At the PBE+D3(BJ) level, AgBiO$_2$ [P4mm] shows a unit cell dimension a of 4.072 Å, a calculated density of 9.553 g/cm3 and an average nearest-neighbour interatomic distance of 2.289 Å.
At the LDA level, Ge$_5$Si$_2$C [P3m1] (-3% uniaxial strain along [11-20]) shows a mean atomic volume of 18.2 Å^3/atom.
According to r²SCAN+rVV10, ZrNb4VN6 [P3m1] has a D(E) averaged from about 0.4 eV below to about 0.4 eV above E$_F$ of 0.522 states/eV per atom.
According to PBE+D3(BJ), VMo$_2$S$_3$Se$_3$ [P3m1] has a calculated density of 5.876 g/cm3, an average nearest-neighbour interatomic distance of 2.424 Å, a unit cell dimension a of 3.219 Å, a c lattice constant of 18.13 Å and a ⟨d⟩ from the V site to its 6 NNs of 2.413 Å.
At the GGA-PBE level, an isolated sheet of InS shows an electron affinity χ of 3.77 eV.
According to rev-vdW-DF2, GeSn2C2 [R3m] has a formation enthalpy of 0.65 eV per atom.
According to GGA-PBEsol, Mn$_3$AsC [Pm$\bar{3}$m] (remark: not the ground state) has a D(E) averaged from about 0.2 eV below to about 0.2 eV above E$_F$ of 0.908 states/eV per atom, a spin polarization around the Fermi energy of 17.92 % and a largest on-site spin moment of 0.937 μB.
According to GGA-PBEsol, PtNi$_2$ [P$\bar{3}$m1] has a D(E) averaged from about 0.2 eV below to about 0.2 eV above E$_F$ of 1.581 states/eV per atom, an average Fermi velocity of 2.821 10⁵ m/s, a spin polarization around the Fermi energy of -74.38 %, a largest on-site spin moment of 0.714 μB, a direction-averaged Drude plasma frequency of 6.851 eV and a Drude ħω_p (ab-plane component) of 7.061 eV.
At the GGA-PBE level, AgInSeS [I2$_1$2$_1$2$_1$] (+2% biaxial strain in the (010) plane, other dimensions held) shows an average nearest-neighbour interatomic distance of 2.593 Å, a smallest first-neighbour distance of sulfur of 2.555 Å and a maximum first-shell bond length around sulfur of 2.606 Å.
According to rev-vdW-DF2, Sn4C3Ge [Pmm2] has a D(E) averaged from about 0.2 eV below to about 0.2 eV above E$_F$ of 0.218 states/eV per atom.
At the GGA-PBEsol level, orthorhombic ZnGeN2 [Pna21] (+4.5% shear strain between [001] and [010]) shows a harmonic average of the effective mass of holes over crystal directions of 0.472 m0, a total energy per atom referenced to zero strain of 6.277 meV atom⁻¹ and a τ$_{shear}$ of 3.933 GPa.
At the r²SCAN+D3(BJ) level, ordered In$_{0.6}$Ga$_{0.4}$P$_{0.4}$As$_{0.6}$ [R3m] (remark: doubtful: it includes the strain energy of another functional's geometry) shows a formation enthalpy of -0.35 eV per atom.
According to LDA, Pb$_3$S$_2$Se [P$\bar{3}$m1] (-1.6% biaxial strain in the (0001) plane) has a mean atomic volume of 25.5 Å^3/atom.
At the r²SCAN level, Sn$_3$Si$_2$GeO$_{12}$ [P2] (at 2.5 GPa) shows a wavenumber of the lowest-lying optical phonon at the Brillouin zone centre (negative if imaginary) of 59.29 1/cm.
According to HSE, ordered Si$_{0.125}$Ge$_{0.875}$ [P$\bar{4}$3m] (+1.6% biaxial strain in the (111) plane, other dimensions held) (remark: doubtful: the step to a band edge, which was taken from another method's bands, may not hold here) has a calculated band gap of 0.46 eV.
According to GFN1-xTB (tight binding), an isolated sheet of MoSSe (+6% biaxial strain in its plane) has a total energy per atom referenced to zero strain of 65.59 meV atom⁻¹ and an average in-plane stress σ$_{2D}$ (+ tensile, − compressive) of 4.965 N/m.
According to GGA-PBEsol, Sr$_3$CrN$_3$ [P6$_3$/m] (+1% uniaxial strain along [1-100]) has a D(E) averaged from about 0.4 eV below to about 0.4 eV above E$_F$ of 0.265 states/eV per atom.
According to MACE-MPA-0 (machine-learned potential), inverse perovskite Ba3PbO [Pm-3m] has a formation enthalpy of -1.40 eV per atom.
At the r²SCAN+D3(BJ) level, ZrSe$_2$ [I4$_1$/amd] shows a calculated density of 5.257 g/cm3, an average nearest-neighbour interatomic distance of 2.659 Å, a unit cell dimension a of 5.319 Å, a c lattice constant of 11.13 Å and a smallest separation between any zirconium atom and another atom of 2.659 Å. Experimentally, ZrSe2 (hexagonal, P-3m1) has a density of 5.48 g/cm³.
According to EAM (force field), Ag2Co3 [R-3m] has a bulk elastic modulus of 146 GPa.
According to r²SCAN, Ga$_2$S$_2$Te [I4$_1$md] has a mean atomic volume of 26.0 Å^3/atom.
According to WC, V$_3$Mn$_3$Sn$_2$ [P$\bar{6}$m2] (+1.6% biaxial strain in the (0001) plane) has a magnetization M of 0.32 μB/atom.
At the GGA-PBE level, Hf2CN [C2/m] (C2/m order) shows a formation enthalpy of -1.44 eV per atom.
At the HSE level, hexagonal K$_3$Bi [P6$_3$/mmc] shows a calculated band gap of 0.54 eV.